Simulation summary

Ti$_2$Te$_3$S in Pm, monoclinic by r2SCAN+rVV10 → net magnetic moment 0.00 μB per atom
Sr$_6$CaZr(BO$_3$)$_6$ in R$\bar{3}$, rhombohedral by r2SCAN+rVV10 → calculated band gap 4.88 eV